DFT results

At the r2SCAN+rVV10 level, delta-SnCsI3 shows a density of 4.84 g/cm³, an energy above competing phases of -22 meV/atom and a cohesive energy of 2.79 eV/atom.